Formula, Space group, Theory, Result
VWSSe3, P3m1, PBE+D3(BJ), volume 18.9 Å³/atom
CaLu2FeO6, R-3, MACE-MPA-0 (machine-learned potential), shear modulus (Hill average) 46.29 GPa; Young's modulus (Hill average) 119.6 GPa; elastic constant C11 232.5 GPa; elastic constant C12 92.35 GPa; elastic constant C13 32.67 GPa; elastic constant C33 134.9 GPa
Sr2IrNiO6, I4/m, PBE, net magnetic moment 0.49 μB/atom
Cs5RbCl6, P2/m, PBE, mean electron effective mass 0.37 m_e